Simulation summary

- ZrF4(100) in the β phase, ligand transfer F* + SiCl4 → Cl* + SiFCl3, which hands Cl to a top Zr atom (originally bonded to 6 F; already with 1 Cl in place of as many F), 1.54 nm² cell: r2SCAN+rVV10 interatomic Cl-Zr distance in the activated complex (bond made by the reaction) 2.70 Å, interatomic Si-F distance in the activated complex (bond made by the reaction) 1.84 Å, r(Si-Cl) at the TS, bond broken 2.36 Å, lower limit of the imaginary vibrational frequency at the transition state 69 cm⁻¹